formula	space group	case	method	remark	formation enthalpy [eV atom⁻¹]
NbTiCN	P4/mmm	-	AM05	doubtful: it includes the strain energy of another functional's geometry	-1.16
barium lead hafnium oxide BaPbHf2O6	Pmm2	-	DFT-PBEsol	-	-2.98
lithium bismuth vanadium sulfide Li2BiVS6	R-3	-	DFT-PBEsol	-	-0.50
GeBi2Se2Te2	-	sheet	rev-vdW-DF2	doubtful: it includes the strain energy of another functional's geometry	-0.22
yttrium nickel boride Y5Ni19B6	P6/mmm	-	DFT-PBE	-	-0.48
W2Sn2Se7Te	P3m1	-	r2SCAN+rVV10	doubtful: it includes the strain energy of another functional's geometry	-0.22
NiInSn	P3m1	-	DFT (LDA)	-	0.03
HfSnSiO6	P2	-	WC	doubtful: it includes the strain energy of another functional's geometry	-2.41
ordered GaTe0.5Se0.5	P3m1	-	DFT (LDA)	doubtful: it includes the strain energy of another functional's geometry	-0.41
TaNb2CN2	Cm	-	DFT-PBEsol	doubtful: it includes the strain energy of another functional's geometry	-1.00
cobalt nickel silicide Co3Ni2Si10	Immm	-	DFT-PBE	-	-0.45
cesium gallium copper arsenide CsGaCuAs2	P-4m2	-	DFT (LDA)	-	-0.19
intermetallic CoRuTa4	P4/mmm	-	AM05	doubtful: it includes the strain energy of another functional's geometry	0.32
Si4C3Ge	Amm2	-	DFT-PBE	-	0.20
strontium zirconium hafnium oxide Sr3ZrHf2O9	P4/mmm	-	SevenNet-0 (machine-learned potential)	-	-3.34
ScInAl2N4	P3m1	-	DFT-PBE	doubtful: it includes the strain energy of another functional's geometry	-0.94
MoZrSe2Te2	Pm	-	SevenNet-l3i5 (machine-learned potential)	doubtful: it includes the strain energy of another functional's geometry	-0.64
ZnMnCl2Br2	C2/m	-	DFT (LDA)	-	-1.29
intermetallic MnFeCo6	P4/mmm	-	DFT-PBE	-	0.05
Ti3NiPd2Ge3	Amm2	-	MACE-MPA-0 (machine-learned potential)	-	-0.67
Sc2O2Se	I4/mmm	-	DFT-PBEsol	doubtful: it includes the strain energy of another functional's geometry	-2.96
intermetallic RhPtNi3Al10	Pm	-	DFT-PBE	doubtful: it includes the strain energy of another functional's geometry	-0.50
Cr2Ti4CN	P-3m1	-	DFT-PBE	-	-0.51
hafnium tantalum niobium carbide Hf2TaNbC4	C2/m	-	DFT-r2SCAN	-	-0.98